Computed values

At the r2SCAN level, a neutral H interstitial in Ti5B2Se (space group I4/mcm) (32-atom cell) shows a density of states within about 0.4 eV of the Fermi level of 0.929 states/eV per atom.

According to LDA, BaAgBi (11-20) (space group P-6m2) (12.2 Å thick) has a work function of 3.54 eV.

At the r2SCAN+D3(BJ) level, Sr<sub>2</sub>RhGa (space group R3m) shows a formation energy of -0.50 eV per atom.

At the r2SCAN level, a neutral niobium vacancy defect (site 4 of 4) in Nb₄MoCN₄ (space group P3m1, no. 156) (40-atom cell) shows a density of states within about 0.4 eV of the Fermi level of 0.263 states/eV per atom.

According to PBEsol, Nb6Mo5Ti (space group Immm) has a density of states within about 0.4 eV of the Fermi level of 0.890 states/eV per atom.

At the HSE06 level, Ge substituting for Au in Au (space group Fm-3m) (1 in 27) (remark: doubtful) shows a density of states within about 0.4 eV of the Fermi level of 0.219 states/eV per atom.

According to HSE06, Mg<sub>2</sub>Zn<sub>3</sub>S<sub>4</sub>Te (11-20) (space group R3m) (3.9 Å thick) has a mean distance to the nearest neighbour of 2.346 Å, a distance between the film's outermost nuclei of 2.937 Å and a shortest distance between two atoms of 2.231 Å.

At the HSE06 level, lead incorporated on the indium sublattice in Ni<sub>3</sub>In (space group P6<sub>3</sub>/mmc) (substitution level 1/6) (remark: doubtful) shows a substitution energy of 0.38 eV.